KPt2Te2 (P63/mmc) by DFT-r2SCAN => volume 26.1 Å³ per atom